{"formula": "LuSb2O4Cl", "sg": "P4/mmm", "xc": "DFT-r2SCAN", "ΔE_f [eV/atom]": -2.2}
{"formula": "YbRhGe", "sg": "Pnma, #62", "xc": "DFT-r2SCAN", "calculated band gap E_g [eV]": 0.0}
{"formula": "LaCuAs₂ (1 1 2)", "sg": "C2/m, #12", "xc": "learned potential, on a structure that it relaxed and DFT didn't", "H adsorption energy from a machine-learned potential (geometry optimized with that potential, not DFT) [eV]": -0.08, "adsorption energy of CH₃ predicted by a machine-learned interatomic potential on its own optimized structure, with no DFT optimization [eV]": 0.50, "machine-learning force field (MLFF) ΔE_ads(H) − ΔE_ads(CH₃) after MLFF relaxation with no DFT refinement [eV]": -0.58}
{"formula": "Hf₂Bi (0 0 1)", "sg": "I4/mmm, #139", "case": "another cut", "xc": "r2SCAN+rVV10", "E_surf [J/m^2]": 1.4}
{"formula": "K₂PtBr₄ (potassium tetrabromoplatinate(II))", "sg": "P4/mmm, #123", "xc": "the study of doping limits (r2SCAN+rVV10, against HSE06's band edges)", "E_F − E_V at the p-type doping limit [eV]": 0.32, "n-type doping limit below the conduction band minimum [eV]": 0.79, "doping limit (lesser of n-type and p-type) [eV]": 0.32}
{"formula": "RbGeBr₃ (rubidium germanium bromide)", "sg": "R3m, #160", "xc": "DFT-HSE06", "calculated band gap E_g [eV]": 1.3, "experiment": "RbGeBr3 (perovskite): band gap = 2.74 eV"}
{"formula": "TbMgPt", "sg": "P6̄2m, #189", "xc": "DFT-r2SCAN", "D_calc [g/cc]": 9.87, "energy above the lowest-energy combination of other phases [meV atom⁻¹]": -51, "density of states at the Fermi energy [per eV per atom]": 0.77}
{"formula": "Mg₃Cu₅As₄", "sg": "Pm, #6", "xc": "DFT-PBE", "D_calc [g/cc]": 5.74, "energy above the lowest-energy combination of other phases [meV atom⁻¹]": 22, "atomisation energy per atom [eV/atom]": 3.08, "density of states at the Fermi energy [per eV per atom]": 0.21}
{"formula": "CuZnAs", "sg": "F4̄3m, #216", "xc": "DFT-PBE", "ΔE_f [eV/atom]": 0.0}
{"formula": "CsMoO₃(OH)", "sg": "P2₁/c, #14", "xc": "DD-r2SCANH with spin-orbit coupling", "energy by which the lowest direct gap exceeds the band gap with the DD-r2SCANH functional [eV]": 0.00}
{"formula": "HfCuGe2", "sg": "P4/nmm", "xc": "DFT-r2SCAN", "ΔE_f [eV/atom]": -0.4}
{"formula": "LaBiO₃", "sg": "P4/nmm, #129", "xc": "r2SCAN+D4", "net spin moment [μB per atom]": 0.0}
{"formula": "TaV (1 1 0)", "sg": "Cmmm, #65", "xc": "r2SCAN+rVV10", "E_surf [J/m^2]": 3.0}
{"formula": "K₂SnBr₆ (potassium hexabromostannate)", "sg": "P4/mnc, #128", "xc": "r2SCAN+rVV10", "net spin moment [μB per atom]": 0.0}
{"formula": "Cu-covered Ir(111) held at 150 °C under 100 Pa", "xc": "PBE", "remark": "counted from water less hydrogen", "ΔE_O [eV]": 0.54}
{"formula": "Si: the Si(001) surface with 1 C, 3 O and 2 H added, structure 781414", "xc": "PBEsol", "energy difference ΔE with respect to the starting configuration [eV]": -0.86}